Computed values

The (001) face of rock salt NpN (9.6 Å film) was studied in DFT (LDA), where its specific surface energy equals 1.8 J/m2.
Within SevenNet-0 (machine-learned potential), the (10-10) face of Hf6GaP2 [P-62m, hexagonal] (6.2 Å film) is found to have a specific surface energy of 1.6 J/m2.
The (11-20) surface of SrHOI [P63mc] (4.2 Å film) was studied in r2SCAN+D4, where its specific surface energy equals 0.4 J/m2.
The (11-20) face of Y2Cu2GeSn [P3m1, trigonal] (4.4 Å film) was studied in r2SCAN+SOC (remark: doubtful: it includes the strain energy of another functional's geometry), where its specific surface energy equals 1.3 J/m2.
The (101) surface of CsSrBi [P4/nmm] (9.6 Å film) was studied in WC (remark: doubtful: it includes the strain energy of another functional's geometry), where its specific surface energy equals 0.3 J/m2.
The (11-20) face of Hf2PdNi3Al2 [P3m1, trigonal] (4.1 Å film) was studied in DFT (r2SCAN), where its specific surface energy equals 2.1 J/m2.
The (100) face of CuIn2AsS2 [I-4m2, tetragonal] (10.2 Å film) was studied in MACE-MPA-0+D3(BJ) (machine-learned potential), where its specific surface energy equals 0.7 J/m2.
Within hybrid DFT (HSE06), the (110) face of Cs2SrSn2S4 [C2/m, monoclinic] (7.9 Å film) is found to have a specific surface energy of 0.1 J/m2.
The (11-20) face of CaYTeSe [R3m, rhombohedral] (4.2 Å film) was studied in PET-OMAD-S (machine-learned potential), where its specific surface energy equals 0.7 J/m2.
Within r2SCAN+D3(BJ), the (110) face of CsCl-type CsH [Pm-3m, cubic] (10.5 Å film) (remark: doubtful: it includes the strain energy of another functional's geometry) is found to have a specific surface energy of 0.3 J/m2.
Within r2SCAN+D3(BJ)-ATM, the (100) face of CaPd2Zn2 [I4/mmm, tetragonal] (6.1 Å film) (remark: doubtful: it includes the strain energy of another functional's geometry) is found to have a specific surface energy of 1.3 J/m2.
Within DFT-PBEsol, the (010) surface of Sc2FeC2 [C2/m] (9.2 Å film) is found to have a specific surface energy of 1.5 J/m2.
Within DFT-PBEsol, the (110) face of W5Ag2 [C2/m, monoclinic] (4.4 Å film) is found to have a specific surface energy of 2.8 J/m2.
Within hybrid DFT (HSE06), the (100) face of FeCo3 [I4/mmm, tetragonal] (3.5 Å film) (remark: doubtful: it includes the strain energy of another functional's geometry) is found to have a specific surface energy of 2.0 J/m2.
Within DFT (r2SCAN), the (11-20) surface of CsBr3 [R-3m] (6.4 Å film) is found to have a specific surface energy of 0.1 J/m2.
The (10-10) face of Ca3PdIn3Sn2 [P-62m, hexagonal] (6.5 Å film) was studied in r2SCAN+D3(BJ)-ATM, where its specific surface energy equals 1.0 J/m2.